HSE06 gives Pd3Ni3GeSi5 (P4mm) (remark: without LO-TO splitting) a highest optical phonon frequency at Γ of 412 cm^-1.
MACE-MPA-0 (machine-learned potential) predicts that TaIrCo₄ (No. 216) (remark: without LO-TO splitting) has a highest optical phonon frequency at Γ of 291 cm^-1.
rVV10 predicts that C12H12N2Te2 (P-1) (at 4 GPa) (remark: without LO-TO splitting) has a highest optical phonon frequency at Γ of 3186 cm^-1.
PET-OMat-S (machine-learned potential) predicts that Sc₂TaCo (No. 44) (remark: without LO-TO splitting) has a highest optical phonon frequency at Γ of 241 cm^-1.
MACE-MPA-0 (machine-learned potential) predicts that Co₃AlS₄ (No. 121) (remark: without LO-TO splitting) has a highest optical phonon frequency at Γ of 417 cm^-1.
PET-OMat-S (machine-learned potential) gives BeHg₄S₅ (No. 160) (remark: without LO-TO splitting) a highest optical phonon frequency at Γ of 597 cm^-1.
MACE-MPA-0 (machine-learned potential) gives Al₂Si₂O₇ (No. 14) (remark: without LO-TO splitting) a highest optical phonon frequency at Γ of 1174 cm^-1.
PBEsol predicts that Hf₂CoGe (No. 11) (remark: without LO-TO splitting) has a highest optical phonon frequency at Γ of 243 cm^-1.